Calculated properties

A surface Zn atom (bonded to 4 O; 1.3 Å below the adsorbate-free surface's top heavy atom; one of 3 alike) beside intact adsorbed Si2H6 on hydroxylated w-ZnO(0001) with a bridging OH coverage of 5.6 nm⁻² (adsorbed at an areal density of 0.92/nm²) was studied in r2SCAN on r2SCAN+rVV10 geometries (remark: the slab has an unscreened polarization field; at best metastable, as a reacted form is lower; a bond of the surface opens), where its ground-state QTAIM charge of Zn equals 1.30 e, its Bader charge on Zn in the core-hole state, including the charge of the hole equals 1.86 e and its peak-to-peak variation of the initial-state zinc 2p3/2 shift among like atoms equals 0.15 eV.

Within r2SCAN, vacancy-assisted Zn migration in Ti$_2$CN in I4$_1$/amd, No. 141 (alloy with ordered site occupancy, diffusing atom at a Ti lattice site, forming a pair with a missing Ti atom) is found to have a Bader charge of Zn in the lowest-energy configuration of 1.10 e, a magnetic moment of Zn in the lowest-energy state of 0 μ_B, a defect relaxation volume in the ground state of -0.4 Å³, a closest Zn-C contact in the lowest-energy structure of 2.14 Å and a closest Zn-N contact in the lowest-energy structure of 2.22 Å.

Within r2SCAN, the complex formed by Sn at the Ga position and Zn at the Ga position in GaAs (charge 0, atom: Zn with 4 As at 2.43 to 2.45 Å, part of the defect) is found to have a Zn Bader charge q (ground state) of 0.55 e.

Within r2SCAN, vacancy-assisted Zn migration in Al$_2$Au in Fm$\bar{3}$m, No. 225 (on the Al sublattice, in a pair with one Al vacancy) is found to have a Bader atomic charge of zinc in the transition-state configuration of 0.35 e, a transition-state zinc magnetic moment of 0 μ_B, a relaxation volume ΔV$_{rel}$ at the transition state of 0.9 Å³, a minimum Zn-Au distance at the transition state of 2.63 Å and a minimum Zn-Al distance at the transition state of 2.92 Å.

Within r2SCAN, Si on Al's site next to Zn on Al's site in wurtzite AlN in P63mc (charge 0, atom: Zn with 4 N at 2.00 to 2.08 Å, part of the defect) is found to have a Zn Bader charge q (ground state) of 1.08 e.